{"formula": "Fe3 Li2 O8 Te1", "sg": "#12", "xc": "r2SCAN+U", "average volume per atom [A^3/atom]": 11.2}
{"formula": "TiOI", "sg": "Pmmn", "xc": "r2SCAN+rVV10", "average volume per atom [A^3/atom]": 21.4}